the reaction Si3H8* + Br* → SiH3SiH2SiH2* + HBr* on Si-terminated TiSi(210) (axes b < c < a) by r2SCAN+rVV10//rev-vdW-DF2 (remark: not checked against measurements; an adsorbate has partly split) -> reaction energy at infinite separation of the adsorbed species 0.95 eV
beta-Ga2O3 (C2/m), Fe_Ga center, charge +1, spin 2, on the Ga site with 6 O at a mean 2.00 Å, about C1 symmetry, nucleus: Fe with 6 O at 1.84 to 2.16 Å, part of the defect and with the most spin by r2SCAN on HSE06 geometries (remark: transition-metal guests' couplings missed their lab check; the ground state is unsure; the orbital term is left out, and may be large) -> ⁵⁷Fe Fermi contact coupling -13.7 MHz, iron-57 axial hyperfine constant (A∥ − A_iso)/2 3.72 MHz
(Ga, Ta) co-doped monoclinic ZrO2 (P21/c) with 12.5% Ga and 12.5% Ta on the cation sites, stress-free, one quasi-random Zr24Ga4Ta4O64 cell by DFT (LDA) (remark: not checked against measurements) -> ΔE relative to the polar Pca2_1 phase -42.6 meV per formula unit
amorphous ternary oxide containing indium and zinc in a mole ratio of 2 to 1, O atom (bonded to 3 In and 1 Zn; 2.50 Å from the defect) at interstitial H (charge -1; as H on metal; nearest metals In at 1.8 Å, In at 1.9 Å, Zn at 2.9 Å, In at 3.0 Å and Zn at 3.4 Å) by HSE06 on r2SCAN geometries (remark: such values missed their lab check; a learned potential made the glass; usually not the lowest form at this charge; the sign means little, as η is near 1) -> NQCC C_Q for ¹⁷O -3.10 MHz
gas-phase reaction BBr3(NH3) → BBr3 + NH3 by ωB97M(2)//PBE0-D3(BJ) (remark: this method missed its lab check) -> ΔH_diss(298 K) of the bond 113.2 kJ/mol
a-SiO2 surface, OH coverage 4.1 nm⁻², etch step (*O)SiF3 + HF(g) + NH3(g) → *OH + NH3(g) + SiF4(g) (HF breaking the last Si-O back bond, with NH3 as the proton's relay; once the site has reacted with 2 HF), at a site where one Si atom starts bonded to F at 1.56, F at 1.57, F at 1.57, O at 1.60 Å, 1.45 nm² cell by rev-vdW-DF2//r2SCAN+rVV10 (remark: not checked against measurements; one patch of a glass that a learned potential made; one site of one small amorphous model; the surface is metastable, as it has a lower form) -> E_ads of both molecules together before reaction (negative if bound) -1.29 eV, reaction energy at infinite separation of both reactants and products -0.26 eV, energy of reaction from the isolated reactants to the adsorbed products, without desorption -1.09 eV, total desorption energy of both gaseous products 0.83 eV
a-Si3N4 with 4.3 NH2/nm² and 4.3 NH/nm², bis(2,4-dimethylpentadienyl)ruthenium adsorbed on a full inhibitor layer of acetic acid (bound by AcOH + NH2* → C2H3O2* + NH3; 4.3 per nm²), less one molecule per cell,, 1.16 nm² cell by rev-vdW-DF2//r2SCAN+rVV10 (remark: not checked against measurements; one patch of a glass that a learned potential made; the slab has a lower form) -> molecular adsorption energy (negative if bound) -0.71 eV
Si2N2O (Cmc21), B on Si's site next to a vacancy of N, charge -1, spin 1/2, about C1 symmetry, nucleus: O with 2 Si at 1.61 to 1.65 Å, 4.71 Å from the atom with the most spin by r2SCAN on HSE06 geometries (remark: this charge is never the stable one) -> ¹⁷O C_Q -4.64 MHz, spin-up minus spin-down electron count in the atom's Voronoi cell 0.036 electrons
amorphous HfO2 surface bearing 6.7 OH groups per nm², reaction HfCp(NMe2)3 → HfCp(NMe2)3* (between the inhibitors; HfCp(NMe2)3 = (cyclopentadienyl)tris(dimethylamido)hafnium) at a full inhibitor layer of 1,3-dimethylimidazol-2-ylidene (bound by IMe + H* → C5H9N2*; 0.8 per nm²), 1.19 nm² cell by HSE06-D3(BJ)//r2SCAN+rVV10 (remark: not checked against measurements; one patch of a glass that a learned potential made; the top may be a constrained point on the way into the layer) -> E_TS relative to the separated reactants -1.01 eV, activation barrier from the adsorbed state 0.39 eV
dissociation of adsorbed HCN into adsorbed CH and an adsorbed N atom on Si-terminated IrSi(011) (axes b < a < c) by rev-vdW-DF2 (remark: this method missed its lab check; a much lower path may exist) -> activation barrier relative to the adsorbed reactant 2.30 eV, saddle-point energy with respect to the gaseous reactant 1.01 eV
gaseous AsCl2(NEt2), name: dichloro(diethylamino)arsine by ωB97M-V//ωB97X-D3(BJ) (remark: the ion is at best metastable) -> energy of the optimised cation relative to the vertically ionised molecule -0.62 eV
diamond cubic Si (Fd-3m), B on Si's site next to interstitial H, charge 0, C3v symmetry, atom: the defect's H, with 1 B and 1 Si as neighbours by DFT (r2SCAN) -> highest single-atom vibrational wavenumber with all other atoms frozen 1979 cm^-1, Einstein wavenumber along the intermediate principal axis (all other atoms fixed) 383 cm^-1, Einstein-oscillator wavenumber ν̃_E for one atom vibrating along its axis of smallest force constant in an otherwise rigid lattice 380 cm^-1
gaseous Ti(NMe2)(OH)2, name: (dimethylamido)dihydroxotitanium by r2SCAN-D4//ωB97X-D3(BJ) (remark: not checked against measurements; a ground state's spin is unsure) -> adiabatic electron affinity 0.03 eV, vertical detachment energy of the anion 0.47 eV
Mo((CH3)3CN)2(N(CH3)2)2 adsorbed on Mo(110) precovered with 4.6 NH per nm², 1.75 nm² cell by rev-vdW-DF2 (remark: this method missed its lab check on clean surfaces) -> E_ads (negative if bound) -3.51 eV, adsorption energy difference from the bare surface (positive if weaker) 1.18 eV
gas-phase reaction Si2Cl6 + H2O → Si(SiCl3)Cl2(OH) + HCl by ωB97M-V//PBE0-D3(BJ) -> reaction enthalpy ΔH_r at T = 298 K -13.8 kJ/mol, free energy change ΔG for the reaction at 298 K, 1 bar -18 kJ/mol, free energy change ΔG for the reaction at 500 K, 1 bar -21 kJ/mol, free energy change ΔG for the reaction at 700 K, 1 bar -25 kJ/mol
amorphous SiO2 with one added Sn atom, charge 0, mean over cells' lowest sites by DD-PBE0 on r2SCAN geometries (remark: not checked against measurements; a learned potential made the glass) -> insertion energy relative to an isolated Sn atom -0.25 eV